Within hybrid DFT (HSE06), Ca9As2S6 [#162] is found to have a calculated least direct gap of 1.54 eV and a calculated band gap with spin-orbit coupling of 1.07 eV. Within G0W0 with spin-orbit coupling, Zn2AlSbSe2 [#21] is found to have a calculated band gap of 1.73 eV. Within DFT (r2SCAN), Hf2TaOs [#225] is found to have a bulk modulus of 168 GPa. LiRe3N6 [#193] was studied in DFT (r2SCAN), where its bulk modulus equals 123 GPa. Within DFT (r2SCAN), Ti5TaW3 [#157] is found to have a density of 10.85 g/cm³, an energy above competing phases of 50 meV/atom, a cohesive energy of 6.14 eV/atom and a states at Fermi level of 0.91 per eV per atom. Within the study of adsorption in the RPA (on RPBE's orbitals and structures), the (001) surface of Ca2PdAu [#38] (sites: 2) is found to have an energy of H on one atom less that at its best other site, in the RPA of -0.20 eV and an energy of CO on one atom less that at its best other site, in the RPA of 0.14 eV. Re3Ni2Ir [#51] was studied in DFT (r2SCAN), where its root-mean-square Fermi velocity equals 3.10 10⁵ m/s, its plasma frequency along a equals 4.22 eV, its plasma frequency along b equals 3.70 eV and its plasma frequency along c equals 2.90 eV. The (010) surface of NaTl3Cr2V2Cl12 [#1] was studied in DFT (r2SCAN) (remark: perhaps lowered by a distortion), where its surface energy equals 0.12 J/m². Within G0W0 with spin-orbit coupling, Sr3SiN3 [#148] is found to have a calculated band gap of 0.58 eV. Within r2SCAN+rVV10, NaBiTe2 [#227] is found to have a calculated least direct gap of 1.76 eV. PtGe2Te2I4 [#164] was studied in hybrid DFT (HSE06), where its calculated band gap equals 0.90 eV. Within DFT (r2SCAN), Ga7Se10 [#155] is found to have a magnetic moment of 0.00 μB per atom. CuInSi2O6 [#15] was studied in hybrid DFT (HSE06), where its calculated least direct gap equals 2.31 eV and its calculated band gap with spin-orbit coupling equals 2.29 eV. Within r2SCAN+rVV10, GeAs2O7 [#167] is found to have an electrons' distance to the next band at their edge of 1.51 eV, a holes' least distance to the next band, among the states near their edge of 0.00 eV, a hole mass in the lightest direction of 4.81 mₑ, a hole mass in the heaviest direction of 5.36 mₑ, a distance from the holes' edge to the other spin's of 0.00 eV and a holes' distance to the next band at their edge of 0.00 eV. FeTi2N3 [#11] was studied in DFT (r2SCAN), where its largest atomic moment equals 3.34 μB, its magnetisation equals 0.00 T, its size of the spin polarisation at Fermi level equals 0.00 % and its lead of parallel spins over the best other order equals -58 meV per magnetic atom. K2W4O13 [#147] was studied in DFT (r2SCAN), where its formation energy equals -2.37 eV per atom. Within r2SCAN+rVV10, KSnCl3 [Pnma] is found to have a volume of 29.7 Å³ per atom. Within G0W0 with the Bethe-Salpeter equation (from r2SCAN), BiSiAsO5 [#2] is found to have a calculated optical gap by G0W0 and the Bethe-Salpeter equation of 5.03 eV, an energy of the lowest direct exciton by G0W0 and the Bethe-Salpeter equation of 5.06 eV and a calculated binding energy of the exciton that the optical gap counts of 1.07 eV. Within DFT (r2SCAN), Ba6Hf4Nb4O19 [#139] is found to have a formation energy of -3.29 eV per atom. Within DFT (r2SCAN), Y2CF2 [#164] is found to have a magnetic moment of 0.00 μB per atom. Within r2SCAN+rVV10, the (331) surface of ZnTe [F-43m] (remark: may be polar) is found to have a surface energy of 0.60 J/m². Experiment gives ZnTe (F-43m) a surface energy of 0.56 J/m² ((110) face, fracture energy, fracture experiments). GdMg7Hg24SbTe31 [#160] was studied in r2SCAN+rVV10, where its density equals 7.00 g/cm³, its energy above competing phases equals 32 meV/atom and its cohesive energy equals 2.17 eV/atom. Within DFT (r2SCAN), LaSbS3 [Pna21] is found to have a magnetic moment of 0.00 μB per atom. Within DFT (r2SCAN), ScZrPt2 [#225] is found to have a calculated band gap of 0.00 eV. Lu2Ni17 [#194] was studied in DFT (r2SCAN), where its formation energy equals -0.18 eV per atom. Within r2SCAN+rVV10, KNO3 [#59] is found to have a formation energy of -1.11 eV per atom. Measurements on KNO3 (Pnma) find a formation enthalpy of -119.2 kcal/mol (298 K). Nb6Si2O11 [#12] was studied in hybrid DFT (HSE06), where its calculated least direct gap equals 0.39 eV. Within vdW-DF-cx, BiPd2Te3 [#8] is found to have a formation energy of -0.33 eV per atom. Within r2SCAN+rVV10, BSe [#160] is found to have a volume of 16.3 Å³ per atom. Within the study of a defect (r2SCAN+rVV10, against HSE06's band edges, with one trapped carrier's self-interaction removed), a lithium atom occupying a zinc lattice site in Cd2Zn2PSe2Br [#1] is found to have a dopant's formation energy in mid-gap of 1.42 eV. SrLa2O4 [P3m1] was studied in r2SCAN+rVV10, where its formation energy equals -3.49 eV per atom. Within hybrid DFT (HSE06), V3Ni10Ga [#12] is found to have a calculated band gap of 0.00 eV.